According to r²SCAN, MoFe4Au in F-43m (+2% biaxial strain in the (001) plane) (remark: doubtful) has a density of states within about 0.2 eV of the Fermi energy of 0.744 states/eV per atom, a spin polarisation in the vicinity of the Fermi level of -27.67 %, a maximum atom-resolved spin moment of 2.606 μB, an E_strained − E_unstrained of 7.478 meV/atom and a ⟨σ_∥⟩ (tension positive) of 4.618 GPa. According to DFT-LDA, O in I4/mmm has a density of states within about 0.2 eV of the Fermi energy of 0.346 states/eV per atom and an average Fermi velocity of 6.150 10⁵ m/s. According to r²SCAN, MoAg₂ in Immm has a density of states within about 0.2 eV of the Fermi energy of 0.656 states/eV per atom, an average Fermi velocity of 4.638 10⁵ m/s and a spin polarisation in the vicinity of the Fermi level of 45.07 %. According to r²SCAN, LuZnGe in P6₃/mmc (using the LaZnGe cell parameters) has a density of states within about 0.2 eV of the Fermi energy of 0.399 states/eV per atom, a G_Hill of 29.23 GPa, a VRH-averaged elastic modulus E of 69.42 GPa, an elastic stiffness constant C11 of 111.7 GPa, an elastic stiffness constant C12 of 42.07 GPa and an elastic stiffness constant C13 of -4.83 GPa.